Computed values

According to DFT (LDA), the (110) surface plane of GaIr₂W (P4/mmm, No. 123) (10.0-Å-thick slab) has a work function of 4.8 eV. At the vdW-DF3-opt1 level, Pt₇Rh₄Ru (P3̄m1, No. 164) (remark: doubtful: it includes the strain energy of another functional's geometry) shows a formation energy of 0.0 eV/atom. At the rev-vdW-DF2 level, a neutral C-on-Si antisite (C_{Si}) (4-fold site) in ordered Ge₀.₅Si₂Sn₀.₅C₂ (Cm, No. 8) (cell size N_atoms = 30) (remark: doubtful: the cells may differ in a second way, such as a distortion that only some of them made, so their differences needn't come from the stated change) shows a density of states within about 0.4 eV of the Fermi level of 0.103 states/eV per atom. According to DFT (LDA), the (100) surface plane of S₂Sb₅Se₅ (C2/m, No. 12) (6.6-Å-thick slab) has a work function of 5.2 eV. At the DFT-PBEsol level, a Ru-for-Cu substitution (Ru_{Cu}) in orthorhombic CuO₂Sr (1 of 8 replaced) shows a density of states within about 0.4 eV of the Fermi level of 0.250 states/eV per atom and a largest spin moment on one atom of 1.536 μB. According to PET-MAD-S 1.6 (machine-learned potential), C₂NbTi₅ (Pm, No. 6) has a shear modulus (Hill average) of 55.98 GPa, a Young's modulus (Hill average) of 149.1 GPa, a highest zone-centre vibration of the computed cell of 681.9 cm⁻¹, an energy of mixing from Nb3C and Ti3C in the Pmmn structure of 9.309 meV/atom, a Poisson's ratio (Hill average) of 0.331 and a longitudinal speed of sound in a polycrystal of 6.615 km/s. According to r2SCAN+SOC, the (100) surface plane of BaPt₂Zn₂ (I4/mmm, No. 139) (8.6-Å-thick slab) has a work function of 3.4 eV. At the HISS level, a neutral Hf-on-Te antisite (Hf_{Te}) (next to 1 Hf and 2 Zr) in a sheet of ordered Hf₀.₅Zr₀.₅STe (cell size N_atoms = 36) shows a calculated gap between filled and empty levels of 0.251 eV. According to PET-MAD-S 1.6 (machine-learned potential), a neutral Rh-on-Si antisite in LaRhPdSi2 (I-4m2) (25-atom cell, from the pure elements) has a formation energy of 0.9 eV. According to DFT (r2SCAN), Au₂Cu₃Pt₂ (P1̄, No. 2) has a density of states within about 0.4 eV of the Fermi level of 0.402 states/eV per atom. At the DFT-PBEsol level, Ca4Al3Si (Pmm2) shows a density of states within about 0.4 eV of the Fermi level of 0.590 states/eV per atom. At the DFT (r2SCAN) level, a neutral Sc vacancy (16-fold site) in Sc3Cu2Al7 (C2/m) (36-atom cell, from the pure elements) shows a formation energy of 3.0 eV. According to SevenNet-0 (machine-learned potential), CHfSiZr (P4/mmm, No. 123) (remark: without LO-TO splitting) has a highest zone-center phonon frequency of 462 cm-1. At the DFT (r2SCAN) level, a neutral Te vacancy (site 1 of 4) in In4GaTe4Se (Imm2) (30-atom cell) shows a density of states within about 0.4 eV of the Fermi level of 0.369 states/eV per atom. According to rev-vdW-DF2, the neutral Se vacancy (V_{Se}) (next to 1 Pt and 2 Sn) in a sheet of PtS₄Se₂Sn₂ (cell size N_atoms = 27) (remark: doubtful) has an ionization energy of 5.9 eV. According to r2SCAN+SOC, the (112̄0) surface plane of CuRh₃ (P6̄m2, No. 187) (5.3-Å-thick slab) has a work function of 4.6 eV.